Computed values

Within HSE06 hybrid DFT, Sn substituting for Bi (9-fold site) in Sr5Bi3O (space group Fmmm) (1 in 12) is found to have a density of states within about 0.4 eV of the Fermi level of 0.121 states/eV per atom. Within TM, a neutral native Sr interstitial in Sr-Hf-Cu-Al compound SrHfCu₄Al₂ (space group P-6m2, no. 187) (32-atom host supercell) is found to have a density of states within about 0.4 eV of the Fermi level of 0.443 states/eV per atom. The neutral Pd vacancy in Ba-Sr-Pd-Al compound BaSrPdAl (space group R3m, no. 160) (28-atom host supercell) was studied in HSE06 hybrid DFT, where its density of states within about 0.4 eV of the Fermi level equals 0.773 states/eV per atom. the Zr-Rh-Pd-Al compound Zr₃Rh₂PdAl₃ (space group P-62m, no. 189) was studied in r2SCAN meta-GGA, where its density of states within about 0.4 eV of the Fermi level equals 0.466 states/eV per atom, its shear modulus (Hill average) equals 50.10 GPa, its Young's modulus (Hill average) equals 135.7 GPa, its elastic constant C11 equals 230.2 GPa, its elastic constant C12 equals 98.73 GPa and its elastic constant C13 equals 144.4 GPa. The neutral Yb vacancy (12-fold site) in YbSi₃ (ytterbium silicide) (space group I4/mmm, no. 139) (64-atom host supercell) was studied in r2SCAN meta-GGA (remark: doubtful), where its density of states within about 0.4 eV of the Fermi level equals 0.881 states/eV per atom. ordered CaGa₀.₅Al₀.₅ (space group Cmcm, no. 63) was studied in HSE06 hybrid DFT, where its density of states within about 0.4 eV of the Fermi level equals 0.460 states/eV per atom. Within r2SCAN-L, Pt2AuZn7 (space group P3m1) is found to have a density of states within about 0.4 eV of the Fermi level of 0.300 states/eV per atom. Within HSE06 hybrid DFT, W at the Hf position in HfTa₅C₆ (hafnium tantalum carbide) (space group P-3m1, no. 164) (1 of 4 replaced) is found to have a density of states within about 0.4 eV of the Fermi level of 0.245 states/eV per atom. Mn at the Ta position in Ta-Co compound TaCo₂ (space group Fd-3m, no. 227) (12.5% Mn doping) was studied in r2SCAN meta-GGA, where its density of states within about 0.4 eV of the Fermi level equals 0.981 states/eV per atom, its spin polarisation near the Fermi level equals -6.32 %, its net spin moment of the cell equals 27.32 μB and its largest spin moment on one atom equals 3.634 μB. BaPd4B (space group Pnma) was studied in HSE03, where its density of states within about 0.4 eV of the Fermi level equals 0.244 states/eV per atom. In at the Pd position in ScZr₂PdCu₂Al₃ (space group Amm2, no. 38) (1 of 4 replaced) was studied in DFT (PBEsol), where its density of states within about 0.4 eV of the Fermi level equals 0.599 states/eV per atom. Within r2SCAN meta-GGA, Re at the W position in HfWRuC (hafnium tungsten ruthenium carbide) (space group P-6m2, no. 187) (1 of 8 replaced) is found to have a density of states within about 0.4 eV of the Fermi level of 0.511 states/eV per atom. C15 TiCo₂ (space group Fd-3m, no. 227) was studied in HSE06 hybrid DFT, where its density of states within about 0.4 eV of the Fermi level equals 0.896 states/eV per atom. Sb at the In position in B2 PdIn (1 of 16 replaced) was studied in DFT-LDA, where its density of states within about 0.4 eV of the Fermi level equals 0.326 states/eV per atom. Within BEEF-vdW, NiIn6 (space group P4/mmm) is found to have a density of states within about 0.4 eV of the Fermi level of 0.496 states/eV per atom. Within r2SCAN meta-GGA, Mn at the Ru position in ordered RuCl₂.₅I₀.₅ (space group Amm2, no. 38) (1 of 8 replaced) is found to have a density of states within about 0.4 eV of the Fermi level of 0.575 states/eV per atom, a spin polarisation near the Fermi level of 34.80 % and a largest spin moment on one atom of 4.140 μB. Within r2SCAN meta-GGA, Ta₅GaSi₂ (tantalum gallium silicide) (space group Fmmm, no. 69) is found to have a density of states within about 0.4 eV of the Fermi level of 0.254 states/eV per atom. Within BEEF-vdW, Sr2NbO4 (space group I4/mmm) is found to have a density of states within about 0.4 eV of the Fermi level of 0.368 states/eV per atom. A neutral H interstitial in IrAl5 (space group I4/mcm) (24-atom cell) was studied in r2SCAN+SOC, where its density of states within about 0.4 eV of the Fermi level equals 0.238 states/eV per atom. In substituting for Ag in Pd2AgSe4 (space group I41/amd) (1 in 4) was studied in r2SCAN meta-GGA, where its density of states within about 0.4 eV of the Fermi level equals 0.528 states/eV per atom. Within HSE06 hybrid DFT, In at the Ga position in Sc-Rh-Pd-Ga compound Sc₄RhPd₂Ga (space group R-3m, no. 166) (1 of 4 replaced) is found to have a density of states within about 0.4 eV of the Fermi level of 0.428 states/eV per atom. Within optB88-vdW, LaYBi (space group P4/nmm) is found to have a density of states within about 0.4 eV of the Fermi level of 1.033 states/eV per atom. Pb at the Sb position in Ti₄AuSbN₂ (space group P-6m2, no. 187) (1 of 4 replaced) was studied in DFT-LDA, where its density of states within about 0.4 eV of the Fermi level equals 0.731 states/eV per atom. Within DFT (PBEsol), NdFe₄P₁₂ (neodymium iron phosphide) (space group Im-3, no. 204) is found to have a density of states within about 0.4 eV of the Fermi level of 0.832 states/eV per atom, a spin polarisation near the Fermi level of 38.22 % and a largest spin moment on one atom of 2.856 μB.